Al2PAs (space group Pmn2_1, orthorhombic), -0.8% biaxial strain in the (001) plane
functional: PET-OMAD-S (machine-learned potential)
cell volume per atom: 21.4 Å³/atom

BaPbZr2O6 (space group Pmm2, orthorhombic)
functional: MACE-MPA-0 (machine-learned potential)
remark: without LO-TO splitting
maximum zone-center phonon frequency (no LO-TO splitting): 690 cm-1